anatase TiO2 with 1 Y for Ti and 1 interstitial Li in 8 formula units, lowest arrangement found, stress-free, space group P1, the ideal anatase cell's axes a ≤ b, single domain at 0 K and fixed strain | DFT-PBEsol (remark: the same calculation in r2SCAN+rVV10 missed its lab check; functionals give different space groups; the cell is polar, so this may be a frozen ferroelectric's response) | smallest principal static dielectric constant εs,min 21.7 | median eigenvalue of the static permittivity tensor εs 38.6 | largest eigenvalue of the static dielectric tensor 77.7
perovskite modification of SrZrO₃, coherent (001) layer, biaxial misfit strain um = +3%, single Pnma domain, pseudo-cubic axes ordered a ≤ b, strain-clamped response at 0 K | DFT (LDA) (remark: not checked against measurements) | smallest principal static dielectric constant εs,min 29.7 | median eigenvalue of the static permittivity tensor εs 49.6 | largest eigenvalue of the static dielectric tensor 76.8
(001)-oriented TiO₂/ZrO₂ superlattice in the rutile structure, 3 and 1 cation planes in turn, stress-free, space group Imma, the ideal rutile cell's axes a ≤ b, single domain at 0 K and fixed strain | DFT-PBEsol (remark: the same calculation in r2SCAN+rVV10 missed its lab check; undoped rutile TiO2 comes out much too soft) | smallest principal static dielectric constant εs,min 35.8 | median eigenvalue of the static permittivity tensor εs 102 | largest eigenvalue of the static dielectric tensor 307
RP Ca₂TiO₄, (001) film at -2% biaxial strain, space group Pbca, the ideal Ruddlesden-Popper cell's axes a ≤ b, single domain at 0 K and fixed strain | r2SCAN+rVV10 with PBEsol's Born charges and ε∞ (remark: this method missed its lab check) | smallest principal static dielectric constant εs,min 19.2 | median eigenvalue of the static permittivity tensor εs 57.1 | largest eigenvalue of the static dielectric tensor 78.9
Ti-site-substituted SrTiO₃ in the perovskite structure (1 Si per 8 f.u.), unstressed R3̄ cell, pseudocubic setting a ≤ b ≤ c, monodomain, constant strain, 0 K | DFT-PBEsol (remark: the same calculation in r2SCAN+rVV10 missed its lab check; a very soft mode makes the permittivity uncertain along one axis; functionals disagree over twofold along one direction; omits the quantum motion that keeps real SrTiO3 non-polar) | smallest principal static dielectric constant εs,min 590 | median eigenvalue of the static permittivity tensor εs 590 | largest eigenvalue of the static dielectric tensor 840
Ti-site-substituted BaTiO₃ in the perovskite structure (7 Zr per 8 f.u.), constant-strain, single-domain values at 0 K for one stress-free quasirandom P1 structure, pseudocubic axes ordered a ≤ b ≤ c | r2SCAN+rVV10 with PBEsol's Born charges and ε∞ (remark: this method missed its lab check; functionals disagree on whether it's polar; the cell is polar, so this may be a frozen ferroelectric's response; its symmetry isn't settled) | smallest principal static dielectric constant εs,min 107 | median eigenvalue of the static permittivity tensor εs 144 | largest eigenvalue of the static dielectric tensor 151
perovskite modification of PbTiO₃, (001) film at +1% biaxial strain, space group Amm2, pseudocubic axes a ≤ b, single domain at 0 K and fixed strain | DFT (LDA) (remark: the same calculation in r2SCAN+rVV10 missed its lab check; the cell is polar, so this may be a frozen ferroelectric's response) | smallest principal static dielectric constant εs,min 36.0 | median eigenvalue of the static permittivity tensor εs 265 | largest eigenvalue of the static dielectric tensor 467
perovskite BaTiO3 with 2 Hf for Ti in 8 formula units, one quasi-random cell, stress-free, space group Cm, pseudocubic axes a ≤ b ≤ c, single domain at 0 K and fixed strain | DFT (LDA) (remark: the same calculation in r2SCAN+rVV10 missed its lab check; the cell is polar, so this may be a frozen ferroelectric's response) | smallest principal static dielectric constant εs,min 28.6 | median eigenvalue of the static permittivity tensor εs 58.3 | largest eigenvalue of the static dielectric tensor 64.7
rutile TiO₂ with 1 Ti replaced by Al and 1 O by F in a supercell of 8 formula units, monodomain (110) epilayer, 0% biaxial strain, most stable arrangement identified, sp. gr. Cm, ideal rutile crystal axes a ≤ b, constant-strain conditions at 0 K | DFT-PBEsol (remark: the same calculation in r2SCAN+rVV10 missed its lab check; the cell is polar, so this may be a frozen ferroelectric's response; undoped rutile TiO2 comes out much too soft) | smallest principal static dielectric constant εs,min 81.4 | median eigenvalue of the static permittivity tensor εs 83.5 | largest eigenvalue of the static dielectric tensor 172
Sn-substituted rutile TiO₂ (3 Sn_Ti per 8-f.u. cell), one quasi-random cell, stress-free, space group Imm2, the ideal rutile cell's axes a ≤ b, single domain at 0 K and fixed strain | r2SCAN+rVV10 with PBEsol's Born charges and ε∞ (remark: this method missed its lab check; functionals give different space groups; the cell is polar, so this may be a frozen ferroelectric's response; undoped rutile TiO2 comes out much too soft) | smallest principal static dielectric constant εs,min 45.4 | median eigenvalue of the static permittivity tensor εs 51.7 | largest eigenvalue of the static dielectric tensor 53.6
(111)-oriented SrTiO₃/SrZrO₃ perovskite superlattice, 3/1 cation-layer stacking, stress-free P1̄ structure, apc ≤ bpc ≤ cpc, monodomain, fixed strain, T = 0 K | DFT (LDA) (remark: the same calculation in r2SCAN+rVV10 missed its lab check; omits the quantum motion that keeps real SrTiO3 non-polar) | smallest principal static dielectric constant εs,min 105 | median eigenvalue of the static permittivity tensor εs 154 | largest eigenvalue of the static dielectric tensor 217
rutile TiO2 with 1 Mg for Ti and 1 O vacancy in 8 formula units, lowest arrangement found, (110) film at 0% biaxial strain, space group Cm, the ideal rutile cell's axes a ≤ b, single domain at 0 K and fixed strain | DFT-PBEsol (remark: the same calculation in r2SCAN+rVV10 missed its lab check; for one orientation of the dopants; the cell is polar, so this may be a frozen ferroelectric's response; undoped rutile TiO2 comes out much too soft) | smallest principal static dielectric constant εs,min 71.7 | median eigenvalue of the static permittivity tensor εs 102 | largest eigenvalue of the static dielectric tensor 141
a (111) superlattice of perovskite SrTiO3 and SrHfO3, 1 and 1 cation planes in turn, stress-free, space group P21/c, pseudocubic axes a ≤ b ≤ c, single domain at 0 K and fixed strain | DFT (LDA) (remark: the same calculation in r2SCAN+rVV10 missed its lab check; omits the quantum motion that keeps real SrTiO3 non-polar) | smallest principal static dielectric constant εs,min 46.2 | median eigenvalue of the static permittivity tensor εs 51.9 | largest eigenvalue of the static dielectric tensor 58.4
r-TiO₂ (rutile phase), (110) film strained 50% of the way to the lattice of SnO2, space group Ima2, the ideal rutile cell's axes a ≤ b, single domain at 0 K and fixed strain | DFT (LDA) (remark: the same calculation in r2SCAN+rVV10 missed its lab check; the cell is polar, so this may be a frozen ferroelectric's response; its symmetry isn't settled; undoped rutile TiO2 comes out much too soft) | smallest principal static dielectric constant εs,min 64.9 | median eigenvalue of the static permittivity tensor εs 231 | largest eigenvalue of the static dielectric tensor 243
NaCl-type MgO with 4 Be substituted for Mg per 16 formula units, one quasi-random cell, (111) film at 0% biaxial strain, space group P1, pseudocubic axes a ≤ b ≤ c, single domain at 0 K and fixed strain | DFT (LDA) (remark: the same calculation in r2SCAN+rVV10 missed its lab check; for one orientation of the dopants; r2SCAN+rVV10 misses the rise in permittivity seen in real (Be,Mg)O films) | smallest principal static dielectric constant εs,min 8.73 | median eigenvalue of the static permittivity tensor εs 9.04 | largest eigenvalue of the static dielectric tensor 11.6
TiO₂:Zn,H (rutile, 1 Zn_Ti + 2 H_i in 8 f.u.), Cm symmetry, lowest in energy of the configurations tested, zero-stress cell, axes as in ideal rutile (a ≤ b), single domain at constant strain and 0 K | DFT (LDA) (remark: the same calculation in r2SCAN+rVV10 missed its lab check; undoped rutile TiO2 comes out much too soft) | smallest principal static dielectric constant εs,min 46.6 | median eigenvalue of the static permittivity tensor εs 48.2 | largest eigenvalue of the static dielectric tensor 82.9